Computed values

2H-carborundum, +3% shear, axes [1-100] and [0001] by PET-OMAD-S (machine-learned potential) -> energy difference ΔE with respect to the unstrained lattice 4.486 meV per atom, shear component of the stress tensor 4.591 GPa
Zn₅SeTe₄ (No. 160) by Stillinger-Weber (force field) -> elastic tensor component C44 22.63 GPa, Hill-averaged Poisson ratio 0.324, polycrystalline P-wave velocity 4.084 km s⁻¹, polycrystalline shear wave velocity 2.084 km s⁻¹, Debye temperature (elastic) 231.2 K
GeC₇ (No. 215) by DFT-r2SCAN -> average volume per atom 7.1 Å3/atom
KMg4Sb3 (R-3m), +2% biaxial strain in the (0001) plane by DFT-r2SCAN -> frequency of the lowest Γ-point optical mode (negative values denote imaginary frequencies) 49.68 cm^-1
InAlP₂ (No. 115), +3% (100) biaxial strain by DFT-r2SCAN -> average volume per atom 24.0 Å3/atom
LaAlSeS (No. 6) by DFT-r2SCAN (remark: without LO-TO splitting) -> highest optical phonon frequency at Γ 327 cm^-1
PbSi₃Ge₄ (No. 160) by DFT-PBEsol (remark: without LO-TO splitting) -> highest optical phonon frequency at Γ 379 cm^-1
KAuSe (No. 63) by WC -> calculated electronic band gap 1.79 eV
HfIr₂Si₂ (No. 139), lattice fixed to that of HfNi₂Si₂ by PET-OMat-S (machine-learned potential) (remark: without LO-TO splitting) -> highest optical phonon frequency at Γ 687 cm^-1
BaCuZnGa₂ (No. 119) by DFT-PBEsol -> frequency of the lowest Γ-point optical mode (negative values denote imaginary frequencies) 39.02 cm^-1
CsNaI2 (P4/nmm) by DD-r²SCANH -> calculated electronic band gap 5.95 eV
Ga4NP3 (P-4m2) by SG4 -> heat of formation -0.27 eV/atom